DFT results

Al1 N1, Si(Al)–V(N), charge -3, spin 1/2, about Cs symmetry, nucleus: Al with 3 N at 1.91 to 1.93 Å and 1 Si at 2.33 Å, 2.33 Å from the atom with the most spin, mean of 2 alike / PBEsol on HSE06 geometries / aluminum-27 nuclear quadrupole coupling eQV_zz/h -6.68 MHz / N↑ − N↓ in the atom's Voronoi cell 0.098 electrons